Computed values

- low-density a-InGaZnO4 (ρ = 5.53 g/cm³), O atom (neighbours Zn at 1.87 Å (which has 4 O), In at 2.03 Å (4 O), In at 2.08 Å (5 O)), melt-quench model no. 6, without defects: HSE06 ΔSCF on r²SCAN geometries (remark: not checked against measurements; a learned potential made the glass) O 1s chemical shift in binding energy, referenced to the average of all O sites in the defect-free film -0.01 eV